Simulation summary

Task: estimate the HSE result for Si_Ge in Ni₅CuGe₂ [Pbam, #55] (site fraction 1/8).
Answer: DOS near E_F (about ±0.4 eV) 0.315 states/eV per atom

Task: estimate the HSE result for the CaMnFeSi₂(100) surface [I4̄m2, #119] (slab thickness = 3.8 Å) (remark: doubtful).
Answer: total magnetic moment per atom 1.24 μB/atom

Task: estimate the r²SCAN result for SrY₂F₈ [C2/m, #12].
Answer: effective mass of electrons 1.01 mₑ

Task: estimate the GGA-PBEsol result for the yttrium orthotantalate(110) surface [Pmn2₁, #31] (slab thickness = 9.7 Å) (remark: doubtful: the cells may differ in a second way, such as a distortion that only some of them made, so their differences needn't come from the stated change).
Answer: electron affinity χ 2.69 eV